Calculated properties

According to r²SCAN, the (10-11) surface of La2Pd3Si (R-3m) has a surface energy of 1.02 J m⁻².